Computed values

NiZrSe2 (space group P2/m)
functional: DFT-r2SCAN
D(EF): 0.11 per eV per atom

(NH4)2Fe(SO4)2·6H2O (space group P21/c)
functional: r²SCAN+U+rVV10
mean atoms-in-molecules (AIM) basin volume for N: 15.9 Å³
mean atoms-in-molecules (AIM) basin volume for H: 2.0 Å³
mean atoms-in-molecules (AIM) basin volume for Fe: 9.8 Å³
mean atoms-in-molecules (AIM) basin volume for S: 3.6 Å³
mean atoms-in-molecules (AIM) basin volume for O: 17.2 Å³